formula; space group; system; functional; remark; result
Nb2SSi; Imm2; -; revTPSS; doubtful: it includes the strain energy of another functional's geometry; formation energy per atom -0.79 eV per atom
Ba4Hf3S12Zr; P-1; -1% [001] uniaxial strain; r²SCAN; -; electron effective mass m* 0.32 m₀